DFT results

r2SCAN predicts that Pb2CdBa3Sr2Te8 in C2/m (remark: doubtful: the cell and its end members may not have kept one structure) has a ΔE_mix vs. P2/m SrBa2PbTe4 and P2/m SrCd2PbTe4 of 38.78 meV per atom.

HSE06 predicts that PbCdBaSrTe4 in P-1 (remark: doubtful: it includes the strain energy of another functional's geometry) has a ΔE_mix vs. P2/m SrBa2PbTe4 and P2/m SrCd2PbTe4 of 50.12 meV per atom.